First-principles data

## Bi6Te6SeS2, atomically thin sheet
GGA-PBE results
mean nearest-neighbor separation: 3.054 Å
distance between the outermost atomic planes: 7.155 Å
length of lattice vector a: 7.451 Å
avg. distance from Se to its 6 NNs: 3.093 Å
avg. distance from S to its 6 NNs: 3.052 Å

## Ni3Co2Fe (space group P4mm), (110) surface, 5.2 Å film
GGA-PBEsol results
average DOS within approximately ±0.2 eV of the Fermi level: 1.407 states/eV per atom
spin polarisation in the vicinity of the Fermi level: -73.22 %
largest local magnetic moment (spin contribution): 2.900 μB